First-principles data

Crystal	Case	Method	Remark	Result
a Si dangling bond (backed by three Si) near the interface of HfO2/SiO2 on Si(001)	0.7 Å into the Si from interface 4, the lower (001) face of Si against SiO2, Fermi level at the VBM of Si, against H2 molecules	r²SCAN	one site in one model; a lower electronic state wasn't relaxed; not checked against measurements	defect formation energy from the H-passivated site, charge state +1 1.20 eV
a Si dangling bond (backed by three O) near the interface of SiO2 on Si(111) (model 2)	1.2 Å into the amorphous SiO2 from interface 1, Fermi level at the VBM of Si, against H2 molecules	HISS	one site in one model; a nearby site is lower; a lower state of another sort isn't counted; not checked against measurements	defect formation energy from the H-passivated site, charge state -1 3.99 eV
dangling bond of C3≡Si• type near the SiO$_{2}$ interface with both polar faces of 4H-SiC (model 2)	0.8 Å into the 4H-SiC from interface 1, the Si face, (0001), of 4H-SiC against SiO2, Fermi level at the VBM of 4H-SiC, against H2 molecules	HISS	one site in one model; not checked against measurements	defect formation energy from the H-passivated site, charge state +1 -0.50 eV; defect formation energy from the H-passivated site, charge state 0 1.57 eV; defect formation energy from the H-passivated site, charge state -1 5.00 eV
a Ge dangling bond (backed by three Ge) near the interface of nitrided GeO2 on Ge(001)	0.9 Å into the Ge from interface 2, Fermi level at the VBM of Ge, against H2 molecules	HISS	one site in one model; not checked against measurements	defect formation energy from the H-passivated site, charge state +1 0.98 eV; defect formation energy from the H-passivated site, charge state 0 0.73 eV; defect formation energy from the H-passivated site, charge state -1 1.05 eV